With DFT-PBEsol, we obtain for monoclinic zinc tungstate a computed widest gap in the density of states around EF of 2.803 eV and a computed energy separation between the highest filled and lowest empty states of 2.803 eV.